When Al$_2$Cd$_{16}$Mg$_3$Te$_{21}$ (Cm, #8) (two widely spaced dopants) is calculated with hybrid DFT (HSE06), the calculated largest energy gap near the Fermi level is 1.172 eV and the calculated energy separation between the highest filled and lowest empty states is 0.000 eV.

We ran SG4 on Sc$_4$SeTe$_4$ (C2/m, #12) (remark: doubtful: it includes the strain energy of another functional's geometry) and found that its heat of formation is -1.32 eV/atom.

We ran r²SCAN+SOC on Ga substituting for Ge in HfGeS (P4/nmm) (1 in 8) and found that its substitutional energy is -0.30 eV.

We ran AM05 on Mg$_{Ti}$ in Mn$_4$TiW (F$\bar{4}$3m, #216) (1/4 substitution) (remark: doubtful: it includes the strain energy of another functional's geometry) and found that its substitutional energy is 1.52 eV.